Computed values

- Zr5TiZn4 (P4/mmm), neutral Ti vacancy, 40-atom cell: DFT-r2SCAN largest displacement magnitude among host-lattice atoms 0.203 Å
- BaCaZnSe3 (Cmcm), La substituting for Ba, 1 in 6: DFT-HSE06 (remark: doubtful: it includes the strain energy of another functional's geometry) substitution energy 1.28 eV
- trigonal LuLiSTe(11-20) slab (P3m1), thickness t = 10.2 Å: DFT-r2SCAN VBM depth below vacuum 5.26 eV
- cubic OsYBa2O6(110) slab (Fm-3m), thickness t = 8.8 Å: DFT-r2SCAN (remark: not the ground state) workfunction 3.43 eV
- La6As2S (C2/m): DFT-r2SCAN formation energy from the elements -1.27 eV atom⁻¹
- Zn2Hg3S2Te3 (Cm): DFT-PBEsol calculated band gap 0.00 eV
- rhombohedral Pd3Mg4 (R-3), H_i⁰ defect, 28-atom supercell, Pd-rich conditions: vdW-DF-cx (remark: doubtful: it includes the strain energy of another functional's geometry) formation energy E_f 0.03 eV
- 2H-BaNiO3 (P63/mmc), Nb substituting for Ni, 1 in 6: DFT-r2SCAN lattice parameter along the a axis 5.703 Å, c-axis lattice parameter 4.852 Å, average distance from the impurity site to the 6 nearest atoms 1.991 Å, relative variation of the volume per atom 3.467 %
- monoclinic Ni2PtCo3 (C2/m): PET-OMat-S (machine-learned potential) lowest optical phonon frequency at Γ (imaginary shown as negative) 108.6 cm-1
- cubic MoO2 (Fm-3m): HSEsol calculated largest spacing between adjacent energy levels near the Fermi level 2.404 eV, calculated E_LUMO − E_HOMO 2.404 eV, max. atomic spin moment ms 1.464 μ_B
- hexagonal InPt2Ba (P63/mmc), Sr_Ba defect, 1 out of 8: DFT (LDA) (remark: doubtful) density of states within about 0.4 eV of the Fermi energy 0.408 states/eV per atom
- CsK2InBr4 (I4/mmm): DFT-PBEsol second-order elastic constant C33 37.79 GPa, second-order elastic constant C44 3.52 GPa, highest Γ-point phonon frequency of the simulation cell 121.6 cm-1, ν (Hill average) 0.313, isotropic aggregate VP 2.655 km/s, transverse acoustic velocity vT in polycrystalline form 1.384 km/s
- tetragonal NbTaSc2Ge2(001) slab (P-4m2), thickness t = 7.4 Å: DFT-HSE06 calculated band gap 0.00 eV
- rhombohedral HgSnCs2Br6 (R-3), V_Cs⁰ defect, relative to the pure elements, supercell of 30 atoms: DFT-r2SCAN (remark: doubtful: it includes the strain energy of another functional's geometry) formation energy E_f 4.03 eV
- tetragonal ordered Ba0.5Sr0.25Ca0.25(110) slab (P4mm), thickness t = 16.9 Å: DFT-HSE06 calculated band gap 0.00 eV
- tetragonal InMgCa2O (P4/mmm): DFT-r2SCAN calculated band gap 0.00 eV
- Po (Pm-3m): PBEsol+SOC density of states within about 0.4 eV of the Fermi energy 0.627 states/eV per atom
- orthorhombic Cu4AgTi3 (Pmm2), V_Ti⁰ defect (next to 8 Cu and 4 Ti), 32 atoms/cell: DFT-PBEsol density of states within about 0.4 eV of the Fermi energy 0.860 states/eV per atom
- Zr2Zn3 (Fdd2), (100) surface, 6.9 Å film: DFT-HSE06 (remark: doubtful: it includes the strain energy of another functional's geometry) surface energy 1.70 J m-2
- orthorhombic In2Ti3ZrHf2 (Fmmm): DFT-r2SCAN mean nearest-neighbour (NN) distance of zirconium for a coordination number of 12 3.041 Å
- Pd3Au12In (P4/mmm): DFT-HSE06 density of states within about 0.4 eV of the Fermi energy 0.228 states/eV per atom
- tetragonal Au2CaO4 (I41/a), Se_O defect, 1 out of 16: DD-RSH-CAM calculated largest spacing between adjacent energy levels near the Fermi level 3.367 eV, calculated E_LUMO − E_HOMO 3.367 eV
- tetragonal Ir2BaAs2(100) slab (I4/mmm), thickness t = 8.1 Å: DFT-r2SCAN surface energy 0.82 J m-2
- hexagonal ordered Ga0.75Al0.25Se (P63mc), V_Al⁰ defect, 48 atoms/cell: r2SCAN+D3(BJ)-ATM calculated largest spacing between adjacent energy levels near the Fermi level 1.058 eV, calculated E_LUMO − E_HOMO 0.000 eV
- trigonal AuPtCuCa6 (P312): DFT-PBEsol density of states within about 0.4 eV of the Fermi energy 0.567 states/eV per atom
- tetragonal CuPtMg4(100) slab (I422), thickness t = 6.4 Å: DFT-r2SCAN workfunction 3.23 eV
- monoclinic Al6Cu2NiPt(010) slab (Cm), thickness t = 8.3 Å: PET-OMat-S (machine-learned potential) surface energy 1.29 J m-2
- LaAu3In4 (P4/mmm), Pd substituting for Au (5-fold site), 1 in 12: DFT-r2SCAN density of states within about 0.4 eV of the Fermi energy 0.418 states/eV per atom
- tetragonal Pd2YMg (P4/mmm), V_Y⁰ defect, relative to the pure elements, supercell of 32 atoms: PET-MAD-S 1.6 (machine-learned potential) formation energy E_f 2.24 eV
- orthorhombic Y4AsSe3 (Cmmm): r2SCAN+SOC density of states within about 0.4 eV of the Fermi energy 0.419 states/eV per atom
- monoclinic Cd2ZnCo2La4 (Pm): DFT-PBEsol volume 23.6 Å³/atom
- BaPd5 (P6/mmm), Cd substituting for Pd (6-fold site), 1 in 30: PBEsol+DMFT maximum long-time d-shell magnetic moment in the paramagnetic phase 0.075 μ_B, max. instantaneous d moment 0.613 μ_B